Relaxed structures from a DFT study of the reaction Ge-O-H* + ZnEt2 → Ge-O-ZnEt* + C2H6 (next cycle's ligand exchange; following O-H* + GeCl4 → O-GeCl3* + HCl and then O-GeCl3* + H2O → O-GeCl2(OH)* + HCl and then O-GeCl2(OH)* + H2O → O-GeCl(OH)2* + HCl and then O-GeCl(OH)2* + H2O → O-Ge(OH)3* + HCl; the grafted Ge is bonded to one O of the surface) on α-cristobalite SiO2(101) with 4.9 single silanols per nm²

They can include metastable forms, forms that only their symmetry keeps from distorting, and reference structures, such as a clean host or a free molecule. Many lattices were held, and may come from another functional. Learned potentials proposed many of the starting structures, and made any amorphous part.

A slab (4 C, 1 Ge, 28 H, 67 O, 32 Si and 1 Zn atoms), relaxed in r2SCAN+rVV10 with the first 40 atoms held:
133
Lattice="12.8567 0 0 -2.0524 12.6918 0 0 0 27.5" pbc="T T F"
H 7.08 2.814 6
H 3.353 5.987 6
H -0.375 9.16 6
H 8.755 12.333 6
H 1.73 0.184 6.474
H 10.859 3.357 6.474
H 7.132 6.53 6.474
H 3.405 9.703 6.474
O 5.86 1.102 7.332
O 2.133 4.275 7.332
O 11.262 7.448 7.332
O 7.535 10.621 7.332
Si 6.589 2.542 7.355
Si 2.862 5.715 7.355
Si -0.866 8.888 7.355
Si 8.264 12.061 7.355
Si 2.254 0.294 7.843
O 9.266 0.518 7.774
Si 11.383 3.467 7.843
O 5.539 3.691 7.774
Si 7.656 6.64 7.843
O 1.812 6.864 7.774
Si 3.929 9.813 7.843
O 10.942 10.037 7.774
O 0 2.816 7.898
O 9.129 5.989 7.898
O 5.402 9.162 7.898
O 1.675 12.335 7.898
Si 5.232 0.017 8.345
O 2.383 1.84 8.29
Si 1.505 3.19 8.345
O 11.512 5.013 8.29
Si 10.634 6.363 8.345
O 7.785 8.186 8.29
Si 6.907 9.536 8.345
O 4.058 11.358 8.29
O 7.806 2.577 8.414
O 4.078 5.75 8.414
O 0.351 8.923 8.414
O 9.48 12.096 8.414
Si 9.106 1.721 8.849
Si 5.384 4.895 8.846
Si 10.772 11.235 8.842
O 10.412 2.673 8.866
O 6.681 5.854 8.864
Si 1.65 8.065 8.857
O 2.953 9.021 8.866
O -0.776 12.187 8.872
O 5.261 0.631 9.837
O 10.683 7.035 9.806
O 6.917 10.182 9.826
O 1.521 3.778 9.858
O 8.914 1.154 10.347
O 5.237 4.297 10.336
O 10.492 10.622 10.307
O 1.465 7.496 10.361
O 9.329 5.29 11.195
Si 10.045 6.74 11.249
Si 4.652 0.404 11.311
Si 0.937 3.551 11.346
O 5.516 8.558 11.32
Si 6.318 9.962 11.308
O 1.809 11.684 11.339
O 0.164 2.13 11.407
O 3.647 1.627 11.649
O 8.979 7.89 11.618
O -0.084 4.749 11.709
O 5.337 11.179 11.696
Si 5.783 4.548 11.842
O -0.286 10.101 11.815
Si 11.094 10.748 11.797
Si 9.465 1.337 11.856
Si 1.995 7.682 11.884
O 10.923 0.655 12.013
O 7.25 3.914 12.077
O 3.464 7.046 12.059
O 5.892 6.116 12.18
O -1.592 12.305 12.205
O 9.648 2.897 12.255
Si 8.799 4.271 12.343
O 2.098 9.242 12.303
Si 1.175 10.567 12.324
O 5.826 0.458 12.419
Si 12.461 0.965 12.38
O 2.128 3.59 12.448
O 11.224 6.786 12.352
Si 4.996 7.449 12.384
O 7.53 9.956 12.381
Si 3.49 2.783 12.773
O 4.745 3.793 12.818
Si -0.33 5.937 12.787
Si 8.797 9.031 12.758
O 10.12 9.968 12.823
Si 5.106 12.311 12.834
O 8.43 0.624 12.859
O 0.969 6.894 12.864
O 9.003 4.973 13.803
O 1.056 11.18 13.803
O 5.088 7.987 13.906
O -0.161 1.335 13.953
H 9.912 4.99 14.139
O -0.761 5.336 14.234
H 5.947 8.275 14.237
O 8.453 8.338 14.186
O 3.344 2.116 14.255
H 8.717 7.417 14.302
O 4.899 11.653 14.287
H 12.202 2.044 14.377
H 4.037 1.475 14.508
H -0.102 4.877 14.783
H 4.131 11.968 14.795
H 0.999 3.41 14.931
H 1.242 0.478 15.061
Ge 1.023 11.771 15.425
O 2.564 12.679 15.481
O 1.746 0.132 15.823
H 5.79 2.347 15.79
C 1.003 3.541 16.022
H 11.658 3.427 16.243
H 1.116 4.616 16.23
H 4.695 0.485 16.313
H 5.515 3.922 16.492
H 1.713 9.868 16.481
H 12.507 1.912 16.589
Zn 2.676 2.687 16.552
O 1 10.503 16.619
C 5.612 2.861 16.741
C -0.278 3.001 16.669
H 6.525 2.751 17.337
C 4.366 2.352 17.482
H -0.305 3.229 17.737
H 4.508 1.319 17.843
H 4.267 2.91 18.423

A slab (4 C, 1 Ge, 28 H, 67 O, 32 Si and 1 Zn atoms), relaxed in r2SCAN+rVV10 with the first 40 atoms held:
133
Lattice="12.8567 0 0 -2.0524 12.6918 0 0 0 27.5" pbc="T T F"
H 7.08 2.814 6
H 3.353 5.987 6
H -0.375 9.16 6
H 8.755 12.333 6
H 1.73 0.184 6.474
H 10.859 3.357 6.474
H 7.132 6.53 6.474
H 3.405 9.703 6.474
O 5.86 1.102 7.332
O 2.133 4.275 7.332
O 11.262 7.448 7.332
O 7.535 10.621 7.332
Si 6.589 2.542 7.355
Si 2.862 5.715 7.355
Si -0.866 8.888 7.355
Si 8.264 12.061 7.355
Si 2.254 0.294 7.843
O 9.266 0.518 7.774
Si 11.383 3.467 7.843
O 5.539 3.691 7.774
Si 7.656 6.64 7.843
O 1.812 6.864 7.774
Si 3.929 9.813 7.843
O 10.942 10.037 7.774
O 0 2.816 7.898
O 9.129 5.989 7.898
O 5.402 9.162 7.898
O 1.675 12.335 7.898
Si 5.232 0.017 8.345
O 2.383 1.84 8.29
Si 1.505 3.19 8.345
O 11.512 5.013 8.29
Si 10.634 6.363 8.345
O 7.785 8.186 8.29
Si 6.907 9.536 8.345
O 4.058 11.358 8.29
O 7.806 2.577 8.414
O 4.078 5.75 8.414
O 0.351 8.923 8.414
O 9.48 12.096 8.414
Si 9.106 1.722 8.848
Si 10.775 11.238 8.847
O 10.412 2.673 8.867
Si 5.379 4.891 8.853
O 6.681 5.849 8.864
Si 1.65 8.065 8.851
O 2.953 9.021 8.868
O -0.773 12.188 8.871
O 5.247 0.631 9.835
O 1.55 3.821 9.83
O 10.694 6.999 9.826
O 6.918 10.172 9.832
O 8.907 1.16 10.347
O 5.205 4.302 10.346
O 1.452 7.48 10.344
O 10.518 10.667 10.335
O 9.278 5.271 11.194
Si 4.664 0.415 11.323
O 0.207 2.096 11.272
Si 0.948 3.54 11.294
Si 10.045 6.694 11.266
O 5.553 8.505 11.317
Si 6.33 9.925 11.316
O 1.851 11.677 11.388
O 9.016 7.877 11.635
O 3.639 1.612 11.666
O -0.118 4.704 11.652
O 5.332 11.12 11.727
Si 11.109 10.786 11.833
Si 9.467 1.332 11.854
Si 5.731 4.502 11.866
Si 1.992 7.654 11.86
O -0.27 10.145 11.863
O 10.943 0.685 11.983
O 3.462 7.015 12.024
O 7.206 3.865 12.061
O 5.868 6.068 12.238
Si 12.479 1.021 12.329
O 9.622 2.89 12.282
Si 8.742 4.249 12.338
O 2.101 9.207 12.286
O -1.601 12.335 12.296
O 5.878 0.48 12.384
O 2.108 3.593 12.414
O 11.199 6.673 12.403
Si 4.987 7.417 12.379
O 7.545 9.924 12.386
Si 1.214 10.555 12.358
Si 3.434 2.733 12.83
O 4.706 3.744 12.85
Si -0.308 5.864 12.767
O 0.961 6.858 12.829
Si 8.826 9.019 12.77
O 10.131 9.981 12.839
Si 5.116 12.291 12.829
O 8.469 0.57 12.855
O 8.91 4.968 13.797
O -0.18 1.615 13.852
O 5.028 7.995 13.892
O 1.128 11.075 13.874
H 12.146 2.389 14.084
H 9.787 4.919 14.198
O -0.594 5.178 14.222
O 8.523 8.325 14.207
H 5.853 8.357 14.233
O 3.215 2.061 14.261
H 8.665 7.372 14.265
O 4.863 11.654 14.286
H 2.346 5.046 14.646
H 0.136 5.093 14.846
H 4.225 12.15 14.835
H 3.21 6.549 14.923
H 4.41 1.069 14.987
Zn 1.702 2.173 15.355
C 2.768 5.688 15.429
Ge 1.379 11.813 15.422
O 4.747 0.259 15.458
H 4.601 4.549 15.616
O 1.975 0.056 15.855
H 1.947 6.058 16.053
H -0.83 12.203 16.113
H 1.931 9.753 16.219
H 12.362 3.034 16.289
C 3.805 4.941 16.254
O 1.563 10.554 16.613
C 0.537 3.009 16.665
H 0.834 4.055 16.806
H 3.364 4.094 16.789
H 4.264 5.596 16.999
H 0.219 1.256 17.938
C 0.567 2.29 18.019
H 1.577 2.254 18.436
H -0.072 2.786 18.758

A slab (4 C, 1 Ge, 28 H, 67 O, 32 Si and 1 Zn atoms), relaxed in r2SCAN+rVV10 with the first 40 atoms held:
133
Lattice="12.8567 0 0 -2.0524 12.6918 0 0 0 27.5" pbc="T T F"
H 7.08 2.814 6
H 3.353 5.987 6
H -0.375 9.16 6
H 8.755 12.333 6
H 1.73 0.184 6.474
H 10.859 3.357 6.474
H 7.132 6.53 6.474
H 3.405 9.703 6.474
O 5.86 1.102 7.332
O 2.133 4.275 7.332
O 11.262 7.448 7.332
O 7.535 10.621 7.332
Si 6.589 2.542 7.355
Si 2.862 5.715 7.355
Si -0.866 8.888 7.355
Si 8.264 12.061 7.355
Si 2.254 0.294 7.843
O 9.266 0.518 7.774
Si 11.383 3.467 7.843
O 5.539 3.691 7.774
Si 7.656 6.64 7.843
O 1.812 6.864 7.774
Si 3.929 9.813 7.843
O 10.942 10.037 7.774
O 0 2.816 7.898
O 9.129 5.989 7.898
O 5.402 9.162 7.898
O 1.675 12.335 7.898
Si 5.232 0.017 8.345
O 2.383 1.84 8.29
Si 1.505 3.19 8.345
O 11.512 5.013 8.29
Si 10.634 6.363 8.345
O 7.785 8.186 8.29
Si 6.907 9.536 8.345
O 4.058 11.358 8.29
O 7.806 2.577 8.414
O 4.078 5.75 8.414
O 0.351 8.923 8.414
O 9.48 12.096 8.414
Si 5.385 4.898 8.844
Si 10.773 11.236 8.847
Si 9.105 1.718 8.852
O 10.41 2.671 8.867
O 6.681 5.857 8.863
Si 1.651 8.064 8.853
O 2.95 9.026 8.865
O -0.773 12.186 8.87
O 10.683 7.034 9.806
O 6.935 10.2 9.816
O 5.22 0.609 9.85
O 1.528 3.782 9.854
O 8.89 1.145 10.347
O 5.243 4.325 10.346
O 1.491 7.459 10.342
O 10.507 10.641 10.322
O 9.32 5.284 11.178
Si 10.037 6.734 11.246
O 5.47 8.557 11.219
Si 4.639 0.442 11.345
Si 0.917 3.558 11.335
Si 6.294 9.947 11.268
O 0.159 2.132 11.376
O 1.76 11.754 11.485
O 8.965 7.888 11.6
O 3.679 1.693 11.692
O -0.1 4.768 11.671
O 5.291 11.15 11.657
Si 5.787 4.598 11.846
Si 11.076 10.775 11.827
Si 9.467 1.322 11.852
Si 1.992 7.683 11.867
O -0.306 10.124 11.88
O 10.926 0.655 11.97
O 7.24 3.95 12.1
O 3.466 7.064 12.112
O 9.61 2.881 12.249
O 5.913 6.167 12.192
O 2.113 9.255 12.208
Si 8.802 4.274 12.344
O -1.619 12.323 12.263
O 5.864 0.5 12.402
Si 12.446 1.008 12.4
O 11.204 6.785 12.359
Si 5.002 7.492 12.351
O 7.47 9.921 12.379
Si 1.167 10.55 12.392
O 2.097 3.618 12.451
Si 8.766 9.022 12.741
Si 3.476 2.859 12.797
O 4.712 3.898 12.825
Si -0.338 5.939 12.771
O 0.947 6.919 12.835
O 10.07 9.98 12.82
Si 5.105 12.299 12.779
O 8.453 0.56 12.859
O 9.057 4.993 13.783
O 5.213 8.15 13.829
O 12.562 1.568 13.913
O 1.124 10.921 13.95
H 9.957 4.928 14.139
O -0.74 5.32 14.216
H 6.122 8.119 14.165
O 8.396 8.314 14.161
O 4.781 11.633 14.238
O 3.369 2.267 14.31
H 6.468 2.501 14.326
H 8.768 7.438 14.324
H 4.948 10.688 14.342
H 0.166 0.992 14.545
H 4.085 1.673 14.641
H 2.366 5.652 14.635
H -0.091 4.822 14.728
H 2.146 1.209 15.068
H 6.893 4.9 15.126
H 3.308 12.397 15.119
C 6.778 2.754 15.345
O 1.779 0.365 15.412
H 7.869 2.633 15.378
Ge 1.044 11.893 15.381
O 4.569 0.176 15.451
H 1.379 3.549 15.521
Zn 4.473 4.631 15.584
C 2.66 5.322 15.639
C 6.346 4.17 15.739
H 6.35 2 16.012
C 1.61 4.365 16.217
H 2.692 6.239 16.243
H 0.671 4.877 16.476
O 0.854 10.728 16.663
H 6.661 4.375 16.771
H 1.939 3.883 17.144
H 0.581 11.146 17.486

A slab (4 C, 1 Ge, 28 H, 67 O, 32 Si and 1 Zn atoms), relaxed in r2SCAN+rVV10 with the first 40 atoms held:
133
Lattice="12.8567 0 0 -2.0524 12.6918 0 0 0 27.5" pbc="T T F"
H 7.08 2.814 6
H 3.353 5.987 6
H -0.375 9.16 6
H 8.755 12.333 6
H 1.73 0.184 6.474
H 10.859 3.357 6.474
H 7.132 6.53 6.474
H 3.405 9.703 6.474
O 5.86 1.102 7.332
O 2.133 4.275 7.332
O 11.262 7.448 7.332
O 7.535 10.621 7.332
Si 6.589 2.542 7.355
Si 2.862 5.715 7.355
Si -0.866 8.888 7.355
Si 8.264 12.061 7.355
Si 2.254 0.294 7.843
O 9.266 0.518 7.774
Si 11.383 3.467 7.843
O 5.539 3.691 7.774
Si 7.656 6.64 7.843
O 1.812 6.864 7.774
Si 3.929 9.813 7.843
O 10.942 10.037 7.774
O 0 2.816 7.898
O 9.129 5.989 7.898
O 5.402 9.162 7.898
O 1.675 12.335 7.898
Si 5.232 0.017 8.345
O 2.383 1.84 8.29
Si 1.505 3.19 8.345
O 11.512 5.013 8.29
Si 10.634 6.363 8.345
O 7.785 8.186 8.29
Si 6.907 9.536 8.345
O 4.058 11.358 8.29
O 7.806 2.577 8.414
O 4.078 5.75 8.414
O 0.351 8.923 8.414
O 9.48 12.096 8.414
Si 5.384 4.898 8.843
Si 10.773 11.236 8.848
Si 9.105 1.718 8.852
O 10.41 2.671 8.867
O 6.682 5.855 8.864
Si 1.651 8.064 8.854
O 2.951 9.025 8.865
O -0.773 12.186 8.87
O 10.686 7.03 9.809
O 6.94 10.205 9.813
O 5.218 0.608 9.851
O 1.527 3.786 9.852
O 8.891 1.147 10.348
O 5.233 4.327 10.343
O 1.488 7.459 10.343
O 10.512 10.639 10.322
O 9.337 5.279 11.193
O 5.502 8.537 11.206
Si 4.645 0.435 11.348
Si 0.923 3.56 11.335
Si 10.052 6.73 11.254
Si 6.306 9.939 11.267
O 0.172 2.13 11.378
O 1.777 11.741 11.491
O 8.979 7.882 11.611
O 3.672 1.675 11.7
O -0.099 4.763 11.676
O 5.293 11.133 11.662
Si 5.793 4.582 11.84
Si 11.086 10.773 11.827
Si 9.474 1.316 11.852
Si 2.005 7.674 11.865
O -0.297 10.12 11.877
O 10.935 0.651 11.958
O 7.247 3.931 12.068
O 3.484 7.062 12.086
O 5.92 6.147 12.209
O 2.12 9.244 12.216
O 9.618 2.873 12.258
Si 8.802 4.263 12.343
Si 5.018 7.483 12.343
O -1.609 12.322 12.26
O 5.876 0.5 12.398
Si 12.453 1.005 12.396
O 2.113 3.629 12.44
O 11.221 6.784 12.365
O 7.485 9.923 12.374
Si 1.175 10.54 12.397
Si 8.777 9.024 12.745
Si 3.478 2.851 12.796
O 4.736 3.862 12.823
Si -0.323 5.934 12.779
O 0.974 6.899 12.842
O 10.082 9.98 12.823
Si 5.111 12.29 12.777
O 8.463 0.549 12.857
O 9.012 4.973 13.794
O 5.223 8.165 13.811
O 12.56 1.563 13.91
O 1.127 10.908 13.956
H 9.891 4.88 14.191
O -0.714 5.321 14.23
H 6.128 8.132 14.157
O 8.401 8.324 14.167
O 4.783 11.629 14.237
O 3.348 2.273 14.313
H 8.776 7.451 14.337
H 4.94 10.682 14.339
H 0.15 0.981 14.547
H 3.072 5.817 14.489
H 4.059 1.674 14.647
H 6.789 3.059 14.753
H -0.03 4.895 14.76
H 2.129 1.199 15.057
H 3.31 12.406 15.101
O 4.569 0.187 15.427
O 1.774 0.352 15.407
Ge 1.049 11.894 15.378
C 3.261 5.525 15.53
H 1.664 4.032 15.557
Zn 4.809 4.354 15.579
C 6.391 3.244 15.761
H 6.083 2.261 16.142
C 1.992 4.91 16.131
H 3.501 6.459 16.053
H 1.168 5.635 16.175
H 7.826 4.802 16.305
H 8.377 3.176 16.693
C 7.491 3.823 16.658
O 0.878 10.741 16.674
H 2.142 4.558 17.157
H 0.596 11.165 17.491
H 7.146 3.951 17.688

A slab (4 C, 1 Ge, 28 H, 67 O, 32 Si and 1 Zn atoms), relaxed in r2SCAN+rVV10 with the first 40 atoms held:
133
Lattice="12.8567 0 0 -2.0524 12.6918 0 0 0 27.5" pbc="T T F"
H 7.08 2.814 6
H 3.353 5.987 6
H -0.375 9.16 6
H 8.755 12.333 6
H 1.73 0.184 6.474
H 10.859 3.357 6.474
H 7.132 6.53 6.474
H 3.405 9.703 6.474
O 5.86 1.102 7.332
O 2.133 4.275 7.332
O 11.262 7.448 7.332
O 7.535 10.621 7.332
Si 6.589 2.542 7.355
Si 2.862 5.715 7.355
Si -0.866 8.888 7.355
Si 8.264 12.061 7.355
Si 2.254 0.294 7.843
O 9.266 0.518 7.774
Si 11.383 3.467 7.843
O 5.539 3.691 7.774
Si 7.656 6.64 7.843
O 1.812 6.864 7.774
Si 3.929 9.813 7.843
O 10.942 10.037 7.774
O 0 2.816 7.898
O 9.129 5.989 7.898
O 5.402 9.162 7.898
O 1.675 12.335 7.898
Si 5.232 0.017 8.345
O 2.383 1.84 8.29
Si 1.505 3.19 8.345
O 11.512 5.013 8.29
Si 10.634 6.363 8.345
O 7.785 8.186 8.29
Si 6.907 9.536 8.345
O 4.058 11.358 8.29
O 7.806 2.577 8.414
O 4.078 5.75 8.414
O 0.351 8.923 8.414
O 9.48 12.096 8.414
Si 5.384 4.898 8.845
Si 10.773 11.236 8.848
Si 9.105 1.718 8.852
O 10.41 2.671 8.867
O 6.682 5.855 8.863
Si 1.651 8.064 8.853
O 2.951 9.025 8.865
O -0.773 12.187 8.87
O 1.526 3.789 9.849
O 10.687 7.032 9.808
O 6.937 10.204 9.814
O 5.215 0.611 9.85
O 8.888 1.146 10.347
O 5.237 4.328 10.348
O 1.488 7.459 10.342
O 10.516 10.639 10.324
O 9.331 5.284 11.186
O 5.493 8.542 11.211
Si 4.642 0.443 11.349
Si 0.921 3.568 11.331
Si 10.047 6.735 11.251
Si 6.301 9.942 11.267
O 0.17 2.138 11.38
O 1.769 11.752 11.493
O 8.975 7.888 11.606
O 3.672 1.686 11.701
O -0.102 4.772 11.669
O 5.29 11.138 11.66
Si 9.472 1.32 11.85
Si 5.791 4.586 11.848
Si 11.084 10.778 11.83
Si 2.001 7.681 11.863
O -0.298 10.127 11.892
O 10.934 0.655 11.956
O 7.248 3.94 12.082
O 3.477 7.064 12.091
O 5.914 6.152 12.212
O 2.121 9.252 12.207
O 9.618 2.878 12.251
Si 8.806 4.269 12.342
Si 5.011 7.487 12.347
O -1.612 12.328 12.259
O 5.875 0.505 12.396
Si 12.45 1.011 12.395
O 2.111 3.643 12.433
O 11.213 6.787 12.366
O 7.479 9.925 12.375
Si 1.177 10.548 12.401
Si 8.773 9.026 12.743
Si 3.471 2.86 12.798
O 4.734 3.867 12.832
Si -0.327 5.941 12.774
O 0.962 6.914 12.837
O 10.076 9.985 12.822
Si 5.109 12.295 12.775
O 8.462 0.553 12.856
O 9.037 4.982 13.789
O 5.216 8.166 13.816
O 12.556 1.569 13.91
O 1.148 10.91 13.962
H 9.927 4.904 14.165
O -0.716 5.32 14.223
H 6.122 8.136 14.159
O 8.399 8.321 14.164
O 4.782 11.637 14.237
O 3.319 2.285 14.313
H 8.77 7.445 14.328
H 4.934 10.689 14.34
H 2.812 5.715 14.44
H 0.134 0.981 14.548
H 4.039 1.708 14.663
H -0.041 4.868 14.743
H 2.115 1.194 15.043
H 7.046 3.856 14.978
H 3.31 12.428 15.109
O 4.567 0.209 15.432
O 1.769 0.346 15.399
Ge 1.055 11.902 15.38
H 6.153 2.45 15.505
C 3.085 5.564 15.492
Zn 4.708 4.505 15.565
C 6.355 3.502 15.752
H 1.598 3.989 15.812
H 3.294 6.568 15.883
C 1.906 4.947 16.253
H 1.034 5.616 16.281
O 0.895 10.75 16.678
C 7.036 3.589 17.122
H 7.971 3.018 17.156
H 2.15 4.732 17.298
H 7.282 4.622 17.386
H 0.634 11.177 17.501
H 6.395 3.203 17.921

A slab (4 C, 1 Ge, 28 H, 67 O, 32 Si and 1 Zn atoms), relaxed in r2SCAN+rVV10 with the first 40 atoms held:
133
Lattice="12.8567 0 0 -2.0524 12.6918 0 0 0 27.5" pbc="T T F"
H 7.08 2.814 6
H 3.353 5.987 6
H -0.375 9.16 6
H 8.755 12.333 6
H 1.73 0.184 6.474
H 10.859 3.357 6.474
H 7.132 6.53 6.474
H 3.405 9.703 6.474
O 5.86 1.102 7.332
O 2.133 4.275 7.332
O 11.262 7.448 7.332
O 7.535 10.621 7.332
Si 6.589 2.542 7.355
Si 2.862 5.715 7.355
Si -0.866 8.888 7.355
Si 8.264 12.061 7.355
Si 2.254 0.294 7.843
O 9.266 0.518 7.774
Si 11.383 3.467 7.843
O 5.539 3.691 7.774
Si 7.656 6.64 7.843
O 1.812 6.864 7.774
Si 3.929 9.813 7.843
O 10.942 10.037 7.774
O 0 2.816 7.898
O 9.129 5.989 7.898
O 5.402 9.162 7.898
O 1.675 12.335 7.898
Si 5.232 0.017 8.345
O 2.383 1.84 8.29
Si 1.505 3.19 8.345
O 11.512 5.013 8.29
Si 10.634 6.363 8.345
O 7.785 8.186 8.29
Si 6.907 9.536 8.345
O 4.058 11.358 8.29
O 7.806 2.577 8.414
O 4.078 5.75 8.414
O 0.351 8.923 8.414
O 9.48 12.096 8.414
Si 5.383 4.896 8.847
Si 10.776 11.239 8.843
Si 9.105 1.717 8.85
O 10.409 2.672 8.867
O 6.681 5.853 8.864
Si 1.652 8.064 8.85
O 2.95 9.027 8.865
O -0.772 12.19 8.87
O 1.539 3.797 9.846
O 10.661 7.014 9.822
O 6.941 10.205 9.812
O 5.213 0.609 9.853
O 8.899 1.124 10.337
O 5.225 4.32 10.346
O 1.492 7.457 10.339
O 10.53 10.647 10.319
O 5.463 8.548 11.188
Si 0.926 3.585 11.323
O 9.295 5.318 11.264
Si 10.029 6.758 11.282
Si 6.28 9.942 11.253
Si 4.638 0.463 11.353
O 0.145 2.173 11.367
O 1.751 11.781 11.512
O 8.994 7.943 11.641
O 5.272 11.149 11.625
O 3.681 1.717 11.698
O -0.084 4.804 11.651
Si 9.476 1.315 11.84
Si 5.777 4.58 11.849
Si 11.094 10.816 11.822
Si 2.005 7.697 11.857
O -0.302 10.138 11.915
O 10.941 0.657 11.974
O 7.223 3.909 12.078
O 3.472 7.068 12.108
O 9.613 2.877 12.212
O 5.917 6.155 12.174
O 2.129 9.272 12.182
O -1.579 12.37 12.228
Si 5.015 7.484 12.331
O 5.871 0.509 12.403
Si 12.46 1.035 12.386
O 2.097 3.647 12.444
Si 8.773 4.25 12.373
O 11.212 6.795 12.385
O 7.437 9.923 12.377
Si 1.18 10.559 12.404
O 8.463 0.548 12.845
Si 3.469 2.878 12.812
O 4.719 3.891 12.849
Si -0.321 5.955 12.765
O 0.947 6.96 12.838
Si 8.77 9.094 12.764
O 10.055 10.077 12.814
Si 5.109 12.293 12.754
O 5.245 8.171 13.792
O 12.594 1.598 13.9
O 8.947 4.853 13.866
O 1.167 10.88 13.978
H 9.846 4.919 14.213
O -0.647 5.306 14.224
H 6.127 8.066 14.178
O 8.431 8.462 14.218
O 4.795 11.609 14.209
O 3.292 2.269 14.31
H 4.986 10.666 14.302
H 11.221 8.378 14.415
H 0.137 0.993 14.544
H -0.093 4.582 14.531
H 4.06 1.806 14.698
H 2.551 6.026 14.662
H 9.177 8.133 14.739
H 2.159 1.138 15.024
H 3.376 12.393 15.079
H 2.947 8.472 15.198
O 1.824 0.292 15.402
H -1.535 10.687 15.383
Ge 1.133 11.89 15.4
O 4.657 0.167 15.465
C 11.439 8.511 15.483
C 2.791 6.367 15.674
Zn 0.501 8.241 15.667
H 3.868 6.212 15.812
C 2.383 7.829 15.889
H 9.826 9.956 15.918
H 10.952 7.678 16.013
C 10.918 9.863 15.98
H 2.279 5.695 16.371
O 0.984 10.767 16.741
H 2.686 8.145 16.898
H 11.203 10.054 17.017
H 1.843 10.596 17.146

A slab (1 Ge, 18 H, 67 O and 32 Si atoms), relaxed in r2SCAN+rVV10 with the first 40 atoms held:
118
Lattice="12.8567 0 0 -2.0524 12.6918 0 0 0 27.5" pbc="T T F"
H 7.08 2.814 6
H 3.353 5.987 6
H -0.375 9.16 6
H 8.755 12.333 6
H 1.73 0.184 6.474
H 10.859 3.357 6.474
H 7.132 6.53 6.474
H 3.405 9.703 6.474
O 5.86 1.102 7.332
O 2.133 4.275 7.332
O 11.262 7.448 7.332
O 7.535 10.621 7.332
Si 6.589 2.542 7.355
Si 2.862 5.715 7.355
Si -0.866 8.888 7.355
Si 8.264 12.061 7.355
Si 2.254 0.294 7.843
O 9.266 0.518 7.774
Si 11.383 3.467 7.843
O 5.539 3.691 7.774
Si 7.656 6.64 7.843
O 1.812 6.864 7.774
Si 3.929 9.813 7.843
O 10.942 10.037 7.774
O 0 2.816 7.898
O 9.129 5.989 7.898
O 5.402 9.162 7.898
O 1.675 12.335 7.898
Si 5.232 0.017 8.345
O 2.383 1.84 8.29
Si 1.505 3.19 8.345
O 11.512 5.013 8.29
Si 10.634 6.363 8.345
O 7.785 8.186 8.29
Si 6.907 9.536 8.345
O 4.058 11.358 8.29
O 7.806 2.577 8.414
O 4.078 5.75 8.414
O 0.351 8.923 8.414
O 9.48 12.096 8.414
Si 5.379 4.892 8.848
Si 1.651 8.066 8.85
Si 9.106 1.72 8.851
O 10.41 2.674 8.866
O 6.681 5.849 8.866
O 2.954 9.019 8.868
Si 10.776 11.237 8.851
O -0.774 12.19 8.869
O 5.265 0.665 9.822
O 1.533 3.796 9.843
O 10.692 7.005 9.823
O 6.902 10.171 9.833
O 8.913 1.152 10.348
O 5.19 4.298 10.335
O 1.454 7.478 10.344
O 10.541 10.657 10.34
O 9.287 5.271 11.191
O 1.814 11.652 11.21
Si 4.63 0.392 11.278
O 0.145 2.109 11.324
Si 0.926 3.527 11.31
Si 10.04 6.703 11.261
O 5.538 8.499 11.316
Si 6.31 9.922 11.316
O 3.597 1.578 11.648
O 8.995 7.872 11.626
O -0.116 4.717 11.662
O 5.306 11.111 11.733
Si 5.726 4.496 11.85
Si 9.446 1.324 11.867
Si 1.988 7.672 11.86
O -0.282 10.163 11.949
Si 11.09 10.789 11.856
O 10.91 0.666 12.036
O 7.202 3.865 12.033
O 3.45 7.026 12.05
O 5.85 6.057 12.233
O 9.605 2.886 12.278
Si 8.736 4.247 12.324
O 2.102 9.232 12.259
Si 1.236 10.593 12.291
O -1.637 12.336 12.31
O 5.8 0.424 12.39
Si 12.443 1.024 12.395
O 2.093 3.562 12.426
O 11.201 6.7 12.392
Si 4.983 7.414 12.388
O 7.525 9.925 12.383
O 8.402 0.585 12.843
Si 3.428 2.72 12.792
O 4.708 3.709 12.823
Si -0.308 5.886 12.758
O 0.947 6.897 12.837
Si 8.799 9.011 12.766
O 10.108 9.963 12.838
Si 5.07 12.283 12.83
O 1.385 11.302 13.724
O 8.889 4.969 13.786
O -0.186 1.561 13.917
O 5.059 7.987 13.9
H -0.293 2.5 14.106
H 9.747 4.858 14.212
O -0.537 5.144 14.201
H 8.64 7.352 14.245
H 5.915 8.282 14.232
O 8.467 8.3 14.189
O 3.18 2.076 14.255
O 4.838 11.669 14.304
H 3.901 1.598 14.696
H 4.094 12.035 14.806
H -0.167 5.568 14.979
H 1.329 0.434 15.058
Ge 1.045 11.685 15.378
O 4.513 0.058 15.687
O -0.492 12.416 15.681
H 1.888 9.756 16.246
O 1.11 10.294 16.434
H 4.6 0.272 16.623
